Calculated properties

Crystal & Space group & Case & Functional & Electron affinity [eV] \\
\hline
(1 0 0) Ba$_2$YGaTe$_5$ surface & Cmc2$_1$, orthorhombic & outermost layer Ba$_2$YGaTe$_5$, subsurface Ba$_2$YGaTe$_5$, from the bulk band edges & r2SCAN+rVV10 & 4.06 \\
GdScO$_3$ (gadolinium scandium oxide) & P6$_3$/mmc, hexagonal & (10$\bar{1}$1) face, outermost layer a half layer of Gd, subsurface 2 O, from the bulk band edges & HSE06 & 0.67 \\
(1 0 0) CsOH·3H$_2$O surface & P2$_1$/c, monoclinic & outermost layer 2 H, subsurface OH, from the bulk band edges & HSE06 & 0.12 \\
(01$\bar{1}$2) alpha-copper(I) gallium oxide surface & - & outermost layer O, subsurface CuGa, from the bulk band edges & HSE06 & 3.35 \\
CuSb2F12 & P-1 & (100) surface, ending in F over F, from the bulk band edges & r2SCAN+rVV10 & 8.09 \\
stannite Cu2CdSnS4 & I-42m & (001) surface, ending in half a plane of Cu over 2 S, from the bulk band edges & HSE06 & 4.45 \\
Ag2RuO2F4 & C2/m & (001) surface, ending in O over Ag, from the bulk band edges & r2SCAN+rVV10 & 5.51 \\
Bi$_2$O$_2$(SO$_4$) & C2/c, monoclinic & (0 0 1) face, outermost layer Bi, subsurface O, from the bulk band edges & HSE06 & 2.40 \\